* gallium nitride (space group P63mc, hexagonal), wurtzite-type, sheared along [11-2-3] on (11-22) with the remaining stresses relaxed to zero: r²SCAN bond distance r_Ga–N (bond with the largest elongation, shear strain 17.5%) 1.997 Å, bond distance r_Ga–N (bond with the largest elongation, shear strain 21%) 2.005 Å, bond distance r_Ga–N (bond with the largest elongation, shear strain 23.2%) 2.010 Å, bond distance r_Ga–N (bond with the largest elongation, shear strain 24.5%) 2.011 Å, bond distance r_Ga–N (bond with the largest elongation, shear strain 26.2%) 2.012 Å, bond distance r_Ga–N (bond with the largest elongation, shear strain 28%) 2.008 Å